Simulation summary

crystal & space group & case & functional & remark & result \\
\hline
CuIr$_{2}$S$_{4}$ & I4$_{1}$/amd & neutral missing Ir atom, 28-atom host supercell & DFT (PBE) & - & mean density of states in a window of roughly ±0.4 eV centred on E$_{F}$ 0.582 states/eV per atom \\
Si$_{3}$C & P$\bar{4}$m2 & Al-on-Si substitution (next to 4 Si), Al doping level: 4.17% & DFT (PBE) & - & mean density of states in a window of roughly ±0.4 eV centred on E$_{F}$ 0.207 states/eV per atom \\
Ir3Co3Al2 & P-6m2 & Ni substituting for Co, 16.7% Ni & DFT (PBEsol) & - & mean density of states in a window of roughly ±0.4 eV centred on E$_{F}$ 1.167 states/eV per atom; spin polarization P close to the Fermi level -34.03 %; highest spin moment of any atom 1.474 Bohr magnetons \\
alpha-Zr & P6$_{3}$/mmc & (10$\bar{1}$0) surface, film 8.3 angstroms in thickness & DFT (PBE) & - & mean density of states in a window of roughly ±0.4 eV centred on E$_{F}$ 1.679 states/eV per atom \\
TiV$_{3}$O$_{8}$ & C2/m & - & r2SCAN meta-GGA & - & mean density of states in a window of roughly ±0.4 eV centred on E$_{F}$ 0.423 states/eV per atom; spin polarization P close to the Fermi level 99.30 %; highest spin moment of any atom 0.862 Bohr magnetons \\
CaIn2 & Cmcm & under +1% of biaxial strain in the (10-10) plane & DFT (PBEsol) & - & mean density of states in a window of roughly ±0.4 eV centred on E$_{F}$ 0.188 states/eV per atom \\
Ni$_{3}$Fe$_{4}$Pd$_{2}$Co$_{3}$ & P321 & - & WC & - & mean density of states in a window of roughly ±0.4 eV centred on E$_{F}$ 1.035 states/eV per atom; spin polarization P close to the Fermi level -63.30 %; highest spin moment of any atom 2.772 Bohr magnetons \\
CsCl-type RuSi & Pm$\bar{3}$m & Pd-on-Ru substitution, Pd doping level: 12.5% & rSCAN & - & mean density of states in a window of roughly ±0.4 eV centred on E$_{F}$ 0.351 states/eV per atom \\
SrCu$_{2}$Sb$_{2}$ & P4/nmm & - & DFT (PBE) & - & mean density of states in a window of roughly ±0.4 eV centred on E$_{F}$ 0.303 states/eV per atom \\
Sr4Al3GaGe4 & P-6m2 & - & PBEsol+D3(BJ) & - & mean density of states in a window of roughly ±0.4 eV centred on E$_{F}$ 0.417 states/eV per atom \\
Sn5Ge3 & P-43m & P substituting for Ge, 1 in 12 & r2SCAN meta-GGA & - & mean density of states in a window of roughly ±0.4 eV centred on E$_{F}$ 0.119 states/eV per atom \\
L12 HfRh$_{3}$ & - & - & DFT (PBE) & - & mean density of states in a window of roughly ±0.4 eV centred on E$_{F}$ 0.911 states/eV per atom \\
HfPtSe2Te2 & P3m1 & neutral Pt vacancy, 24-atom cell & rVV10 & - & mean density of states in a window of roughly ±0.4 eV centred on E$_{F}$ 0.477 states/eV per atom \\
Li$_{2}$ZnSi$_{3}$ & Cm & - & PBE+D3 & - & mean density of states in a window of roughly ±0.4 eV centred on E$_{F}$ 0.164 states/eV per atom \\
Ba$_{2}$ZrRuO$_{6}$ & Fm$\bar{3}$m & - & revPBE & - & mean density of states in a window of roughly ±0.4 eV centred on E$_{F}$ 0.292 states/eV per atom; spin polarization P close to the Fermi level -70.13 %; highest spin moment of any atom 1.355 Bohr magnetons \\
TaW$_{2}$ZrSe$_{8}$ & Pmm2 & - & r2SCAN+D3(BJ) & - & mean density of states in a window of roughly ±0.4 eV centred on E$_{F}$ 0.410 states/eV per atom \\
WGeSi & I4mm & Al-on-Ge substitution, Al doping level: 11.1% & AM05 & doubtful: the average over energy may be far from the value at the Fermi level itself, and can even change the other way & mean density of states in a window of roughly ±0.4 eV centred on E$_{F}$ 0.205 states/eV per atom \\
Zr3Zn & P63/mmc & - & DFT (PBEsol) & - & mean density of states in a window of roughly ±0.4 eV centred on E$_{F}$ 1.005 states/eV per atom; enthalpy of mixing ΔH$_{mix}$ with respect to pure P63/mmc zirconium and P63/mmc zinc -111.1 meV/atom \\
Ru3Ni2Si10 & Immm & - & DFT (PBE) & - & mean density of states in a window of roughly ±0.4 eV centred on E$_{F}$ 0.409 states/eV per atom \\
Cu$_{2}$AlSn & P$\bar{6}$m2 & neutral Cu antisite on the Sn site, 32-atom host supercell & DFT (PBE) & - & mean density of states in a window of roughly ±0.4 eV centred on E$_{F}$ 0.370 states/eV per atom \\
HfMoC & P31m & Si substituting for C (site 1 of 2), 1 in 9 & DFT (PBEsol) & - & mean density of states in a window of roughly ±0.4 eV centred on E$_{F}$ 0.580 states/eV per atom \\
Zr$_{2}$TaCo$_{2}$Si$_{3}$ & Cmc2$_{1}$ & neutral missing Ta atom, 48-atom host supercell & r2SCAN+rVV10 & - & mean density of states in a window of roughly ±0.4 eV centred on E$_{F}$ 0.626 states/eV per atom \\
AgCu$_{2}$Sn & Pmn2$_{1}$ & Ge-on-Sn substitution, 1 of 8 replaced & DFT (PBE) & - & mean density of states in a window of roughly ±0.4 eV centred on E$_{F}$ 0.259 states/eV per atom \\
pyrite-type PdSe$_{2}$ & - & - & r2SCAN meta-GGA & - & mean density of states in a window of roughly ±0.4 eV centred on E$_{F}$ 0.544 states/eV per atom \\
CaF2-type CoSi$_{2}$ & - & neutral interstitial N atom, 24-atom host supercell & DFT (PBE) & - & mean density of states in a window of roughly ±0.4 eV centred on E$_{F}$ 0.299 states/eV per atom \\
Hf$_{3}$Ta$_{3}$BC$_{5}$ & Cm & Ti-on-Ta substitution (next to 1 B and 5 C), Ti doping level: 16.7% & r2SCAN meta-GGA & - & mean density of states in a window of roughly ±0.4 eV centred on E$_{F}$ 0.228 states/eV per atom \\
TaSiC$_{2}$ & P3m1 & In-on-Ta substitution, 1 of 9 replaced & r2SCAN meta-GGA & - & mean density of states in a window of roughly ±0.4 eV centred on E$_{F}$ 0.289 states/eV per atom \\
ordered PdCd$_{0.5}$Hg$_{1.5}$Al & Pm & - & r2SCAN meta-GGA & - & mean density of states in a window of roughly ±0.4 eV centred on E$_{F}$ 0.320 states/eV per atom \\
Sn$_{2}$SiGe$_{3}$ & P3m1 & Sb-on-Sn substitution (next to 3 Ge and 1 Si), 1 of 8 replaced & LAK & - & mean density of states in a window of roughly ±0.4 eV centred on E$_{F}$ 0.191 states/eV per atom \\
OsSe$_{2}$ & Pa$\bar{3}$ & neutral missing Os atom, 24-atom host supercell & rev-vdW-DF2 & doubtful & mean density of states in a window of roughly ±0.4 eV centred on E$_{F}$ 0.358 states/eV per atom \\
IrCuAl4 & I422 & Cd substituting for Al, 1 in 16 & DFT (PBEsol) & - & mean density of states in a window of roughly ±0.4 eV centred on E$_{F}$ 0.407 states/eV per atom \\
ordered TiGe$_{0.5}$Si$_{1.5}$ & P2/c & - & RPBE & - & mean density of states in a window of roughly ±0.4 eV centred on E$_{F}$ 0.361 states/eV per atom \\